gaseous FeI2 (name: iron diiodide) was studied in CCSD(T)//ωB97X-D3(BJ) (remark: not checked against measurements; a ground state's spin is unsure), where its adiabatic ionization potential equals 9.14 eV.

Within B2GP-PLYP-D3(BJ)//ωB97X-D3(BJ), gaseous BMe2(NEt2) (name: (diethylamino)dimethylborane) (remark: not checked against measurements) is found to have an adiabatic ionization potential of 8.21 eV.

gaseous WPhCl4 (name: tetrachloro(phenyl)tungsten) was studied in ωB97M-V//ωB97X-D3(BJ) (remark: not checked against measurements), where its adiabatic ionization potential equals 8.07 eV.

Within ωB97M-V//ωB97X-D3(BJ), gaseous RuO2Br (name: bromodioxoruthenium) (remark: not checked against measurements; a ground state's spin is unsure) is found to have an adiabatic ionization potential of 10.40 eV.

gaseous SiF2Br (name: bromodifluorosilyl radical) was studied in PBE0-D3(BJ)//ωB97X-D3(BJ), where its adiabatic ionization potential equals 8.50 eV.

gaseous Ga(SiMe3)Cl (name: chloro(trimethylsilyl)gallium) was studied in ωB97M-V//ωB97X-D3(BJ) (remark: not checked against measurements), where its AIE (cation rearranges) equals 5.26 eV.

gaseous CuF(OH) (name: fluoro(hydroxo)copper) was studied in PBE0-D3(BJ)//ωB97X-D3(BJ) (remark: not checked against measurements; a ground state's spin is unsure), where its adiabatic ionization potential equals 11.07 eV.

gaseous C6H3F2 (SMILES Fc1c[c]cc(F)c1) was studied in ωB97M-V//ωB97X-D3(BJ) (remark: not checked against measurements), where its adiabatic ionization potential equals 8.83 eV.